According to harmonic transition-state theory on r2SCAN+rVV10//rev-vdW-DF2, *Mo(CH₂CHCH₂)₄ → *Mo(CH₂CHCH₂)₃(CH₂CHCH) + *H on CH₂CHCH₂*-precovered Mo(110), 2.9 CH₂CHCH₂* nm⁻² (slab area 1.75 × 10⁻¹⁴ cm² per cell) (remark: the same calculation in rev-vdW-DF2 missed its lab check on clean surfaces' barriers; the layer rearranges into a higher form than its reference, and a lower one may exist; the search may have missed a lower arrangement of the layer; a lower path may have been missed; any barrier to entering the layer is left out; may be too fast, as any rise to the separated fragments isn't counted) has a log10 of the reaction probability per collision from the gas (300 °C, if the layer doesn't block it) of 0.0.
According to harmonic transition-state theory on rev-vdW-DF2, the reaction Ru(C2H5)Cp(CO)2* → Ru(cyclo[CCHCHCHCH])(C2H5)(CO)2* + H* on Ru(10-15) precovered with 8.9 CO per nm² (slab area 1.69 × 10⁻¹⁴ cm² per cell) (remark: this method missed its lab check on clean surfaces' barriers; the barrier may be far too high, as the path may not begin at the reactant's lowest pose; any barrier to entering the layer is left out; may be too fast, as any rise to the separated fragments isn't counted) has a log10 of the reaction probability per collision from the gas (300 °C, if the layer doesn't block it) of 0.0.
According to harmonic transition-state theory on RPBE//rev-vdW-DF2, the reaction SiH3CH3* → CH3* + SiH3* on Si-terminated PtSi(011) (axes b < a < c) precovered with 17.7 Pt per nm² (1.58 nm² cell) (remark: only an estimate, as no saddle converged) has a log10 of the reaction probability per collision from the gas (300 °C) of -14.0.
At the harmonic transition-state theory on rev-vdW-DF2 level, SiHCl₃(ads) → SiCl₃(ads) + H(ads) on MoSi₂(112) (tetragonal, Si termination, Mo precoverage 19.4 nm⁻²) (slab area 1.24 × 10⁻¹⁴ cm² per cell) (remark: this method missed its lab check on clean surfaces' barriers; the path may rise further; only an estimate, as no saddle converged; may be too fast, as any rise to the separated fragments isn't counted; further bonds break past the saddle) shows a log10 of the reaction probability per collision from the gas (300 °C) of 0.0.
At the harmonic transition-state theory on r2SCAN+rVV10//rev-vdW-DF2 level, the reaction Rh(EtCp)(chd)* → Rh(cyclo[CH2CHCHCHCHCH])(EtCp)* + H* on Rh(111) precovered with 10.2 H per nm² (1.57 nm² cell, chd: 1,3-cyclohexadiene) (remark: the same calculation in rev-vdW-DF2 missed its lab check on clean surfaces' barriers; any barrier to entering the layer is left out; the slab's lower magnetic state isn't used; may be too fast, as any rise to the separated fragments isn't counted) shows a log10 of the reaction probability per collision from the gas (300 °C, if the layer doesn't block it) of 0.0.
According to harmonic transition-state theory on RPBE//rev-vdW-DF2, the reaction NiCp(NO)* → Ni(cyclo[CCHCHCHCH])(NO)* + H* on Si-terminated NiSi2(111) precovered with 5.2 CH3 per nm² (1.15 nm² cell) (remark: may be too fast, as any rise to the separated fragments isn't counted) has a log10 of the reaction probability per collision from the gas (300 °C, if the layer doesn't block it) of -20.7.
At the harmonic transition-state theory on RPBE//rev-vdW-DF2 level, cleavage of one Al–N(CH₃)₂ bond in adsorbed Al(N(CH₃)₂)3 to give Al(N(CH₃)₂)2* + N(CH₃)₂* on the mixed-terminated (Al/Sc) Al₃Sc(111) slab precovered by 7.9 Br atoms per nm² (slab area 2.03 × 10⁻¹⁴ cm² per cell) (remark: the surface itself rearranges; the layer rearranges into a higher form than its reference, and a lower one may exist; only an estimate, as no saddle converged; may be too fast, as any rise to the separated fragments isn't counted) shows a log10 of the reaction probability per collision from the gas (300 °C, if the layer doesn't block it) of -34.9.
According to harmonic transition-state theory on RPBE//rev-vdW-DF2, SiCl₄* → SiCl₃* + Cl* on Br-precovered, Si-terminated TaSi₂(101̄2) (6.5 Br/nm²) (slab area 1.53 × 10⁻¹⁴ cm² per cell) (remark: the barrier may be too high, as the path starts above the reactants' lowest state; the layer rearranges into a higher form than its reference, and a lower one may exist; DFT didn't follow the whole path; may be too fast, as any rise to the separated fragments isn't counted) has a log10 of the reaction probability per collision from the gas (300 °C, if the layer doesn't block it) of -35.5.